First-principles data

* AgLiCl2 (P4/mmm, #123), (110) face, d_slab = 13.3 Å: PBE (remark: doubtful: it includes the strain energy of another functional's geometry) E_surf 0.03 J/m^2